Simulation summary

| Formula | Symmetry | System | Method | Remark | Result |
|---|---|---|---|---|---|
| Si2H6(ads) → SiH3SiH2(ads) + H(ads) on TiSi2(111) (C54 phase, Si termination, Si precoverage 8.8 nm⁻²) | - | in-plane cell area 1.36 nm² | harmonic transition-state theory on RPBE//rev-vdW-DF2 | the reactant is unbound in this method, so this means little | log10 k_fwd (s⁻¹) at 200 °C 2.5; log10 k_fwd (s⁻¹) at 300 °C 4.1; log10 k_fwd (s⁻¹) at 400 °C 5.3 |
| benzotriazole adsorbed on bare Si(100), with buckled dimers (p(2×2)) | - | molecular adsorption, coverage 0.85 nm⁻² | r2SCAN+rVV10 | - | distortion energy of the surface on adsorption 1.17 eV; E_def(adsorbate) 4.16 eV; interaction energy (E_int) of the distorted fragments, adsorbate and surface -7.56 eV; adsorption energy contribution from nonlocal vdW correlation -0.44 eV |
| amorphous Al2O3 with 7.2 OH groups/nm² | - | Cl atom (bonded to Si; one of 2 alike) of intact adsorbed SiHCl3, coverage = 0.90/nm2 | r2SCAN+rVV10 | one small patch, and a learned potential made the glass; the surface is metastable, as it has a lower form; at best metastable, as a reacted form is lower; a bond of the surface opens | bonded Cl–Si distance 2.08 Å; height h above the top non-H atom of the adsorbate-free slab 1.1 Å |
| BN | F-43m | Cu_{i} center | hybrid DFT (HSE06) | a lower state may be missing; this method missed its lab check | highest stable defect charge state 2 e; lowest charge state that is stable -1 e |